## hafnium(III) nitride (HfN) [Fm-3m], free-standing 0.76 nm diameter [100] nanowire, 18-atom Hf9N9 repeat unit
r2SCAN meta-GGA results
broken-bond fraction of the ideal bulk-truncated structure (bulk bonds ≤ 2.7 Å): 22 %
fraction of undercoordinated atoms in the ideal bulk-cut structure: 89 %

## Ru2Al3 [I4/mmm], free-standing 0.44 nm diameter [110] nanowire, 5-atom Al3Ru2 repeat unit
r2SCAN meta-GGA results
broken-bond fraction of the ideal bulk-truncated structure (bulk bonds ≤ 3.18 Å): 60 %
fraction of undercoordinated atoms in the ideal bulk-cut structure: 100 %